Calculated properties

4H-SiC in P63mc, no. 186, selenium incorporated on the carbon sublattice, 4H polytype, charge 0, on the C site with 4 Si at 1.88 to 1.90 Å, atom: Si with 3 C at 1.86 Å, 1 Se at 2.47 Å and 3 Si at 2.50 to 2.51 Å, 2.5 Å from the defect
functional: r²SCAN ΔSCF
remark: such values missed their lab check; the frozen core may make Si's shifts 10 to 20% too large
Si 2p core-level shift relative to the same site in the perfect crystal: -1.07 eV
Si 2p binding energy minus its site-averaged value in the defect-free lattice: -1.09 eV
Si 2p initial-state CLS vs. the equivalent site in defect-free bulk: -0.59 eV
final-state contribution to the Si 2p core-level shift relative to the same site in the perfect crystal: -0.48 eV